{"compound": "SrMg5Sb4", "space_group": "P-3m1", "method": "HSE06 + SOC", "undoped carriers of each sign (600 K) [per cm³]": 4.9e+16, "undoped carriers of each sign (900 K) [per cm³]": 9.3e+17}
{"compound": "tin hexaselenohypodiphosphate", "space_group": "P21/c", "method": "r²SCAN + SOC", "remark": "The undoped crystal's own electrons and holes change the coefficient by 10 μV/K or more up to 10¹⁸ per cm³ at 900 K, and the second set's often at heavier doping and lower temperature too. Those values hang on the gap, and on giving electrons and holes the same relaxation time. r2SCAN usually makes a gap too narrow. HSE06 gives these bands a gap of 1.67 eV", "undoped carriers of each sign (900 K) [per cm³]": 5.2e+16}